Task: estimate the anisotropic Eliashberg theory in r2SCAN result for ThRhSn [P-62m].
Answer: Tc within anisotropic Migdal-Eliashberg theory at the r2SCAN level 0.0 K

Q: What does anisotropic Eliashberg theory in r2SCAN give for rock-salt TaC [Fm-3m]?
A: The Tc within anisotropic Migdal-Eliashberg theory at the r2SCAN level is 11.5 K.
In experiments on it, the superconducting temperature is 10 K (NaCl structure, approximate).

Task: estimate the anisotropic Eliashberg theory in r2SCAN result for Pt7InGe2 [I4/mmm].
Answer: Tc within anisotropic Migdal-Eliashberg theory at the r2SCAN level 0.0 K

Q: What does anisotropic Eliashberg theory in r2SCAN give for Zr4ZnGa3 [Imm2]?
A: The Tc within anisotropic Migdal-Eliashberg theory at the r2SCAN level is 0.9 K.

Q: What does anisotropic Eliashberg theory in r2SCAN give for Al8BC5 [R-3m]?
A: The Tc within anisotropic Migdal-Eliashberg theory at the r2SCAN level is 0.5 K.

Task: estimate the anisotropic Eliashberg theory in r2SCAN result for LuPdSn [P-62m].
Answer: Tc within anisotropic Migdal-Eliashberg theory at the r2SCAN level 0.3 K

Q: What does anisotropic Eliashberg theory in r2SCAN give for TaGeSi [P3212]?
A: The Tc within anisotropic Migdal-Eliashberg theory at the r2SCAN level is 4.7 K.

Task: estimate the anisotropic Eliashberg theory in r2SCAN result for La4Si2I3 [P-3m1].
Answer: Tc within anisotropic Migdal-Eliashberg theory at the r2SCAN level 0.0 K

Q: What does anisotropic Eliashberg theory in r2SCAN give for Pt2PdSi [Cmcm]?
A: The Tc within anisotropic Migdal-Eliashberg theory at the r2SCAN level is 0.2 K.

Q: What does anisotropic Eliashberg theory in r2SCAN give for La2Zn5Ga3 [Ibam]?
A: The Tc within anisotropic Migdal-Eliashberg theory at the r2SCAN level is 0.0 K.

Q: What does anisotropic Eliashberg theory in r2SCAN give for Hf3TaAl2C2 [P3m1]?
A: The Tc within anisotropic Migdal-Eliashberg theory at the r2SCAN level is 0.2 K.

Q: What does anisotropic Eliashberg theory in r2SCAN give for NbPS [Immm]?
A: The Tc within anisotropic Migdal-Eliashberg theory at the r2SCAN level is 5.6 K.
When it is measured, the superconducting temperature is 12.5 K (orthorhombic).

Q: What does anisotropic Eliashberg theory in r2SCAN give for L21 Cu2ZrIn?
A: The Tc within anisotropic Migdal-Eliashberg theory at the r2SCAN level is 0.0 K.

Q: What does anisotropic Eliashberg theory in r2SCAN give for Hf3ZrO [Cm]?
A: The Tc within anisotropic Migdal-Eliashberg theory at the r2SCAN level is 0.7 K.

Task: estimate the anisotropic Eliashberg theory in r2SCAN result for ScHf5 [P-62m].
Answer: Tc within anisotropic Migdal-Eliashberg theory at the r2SCAN level 0.0 K

Task: estimate the anisotropic Eliashberg theory in r2SCAN result for Ti3Co3Al [Cmcm].
Answer: Tc within anisotropic Migdal-Eliashberg theory at the r2SCAN level 0.5 K

Q: What does anisotropic Eliashberg theory in r2SCAN give for Ca5Al9 [R-3m]?
A: The Tc within anisotropic Migdal-Eliashberg theory at the r2SCAN level is 0.0 K.

Q: What does anisotropic Eliashberg theory in r2SCAN give for MgSc2S3 [P-3m1]?
A: The Tc within anisotropic Migdal-Eliashberg theory at the r2SCAN level is 3.6 K.

Task: estimate the anisotropic Eliashberg theory in r2SCAN result for Ag3O [P-31m].
Answer: Tc within anisotropic Migdal-Eliashberg theory at the r2SCAN level 0.0 K

Q: What does anisotropic Eliashberg theory in r2SCAN give for HfTaAlC [P63mc]?
A: The Tc within anisotropic Migdal-Eliashberg theory at the r2SCAN level is 0.0 K.

Task: estimate the anisotropic Eliashberg theory in r2SCAN result for Y5AsS4 [Immm].
Answer: Tc within anisotropic Migdal-Eliashberg theory at the r2SCAN level 2.3 K

Q: What does anisotropic Eliashberg theory in r2SCAN give for LuMgPb [I4/mmm]?
A: The Tc within anisotropic Migdal-Eliashberg theory at the r2SCAN level is 0.0 K.

Task: estimate the anisotropic Eliashberg theory in r2SCAN result for Ni3Sn7 [Im-3m].
Answer: Tc within anisotropic Migdal-Eliashberg theory at the r2SCAN level 3.9 K

Task: estimate the anisotropic Eliashberg theory in r2SCAN result for LiOsGe4 [I4/mcm].
Answer: Tc within anisotropic Migdal-Eliashberg theory at the r2SCAN level 4.8 K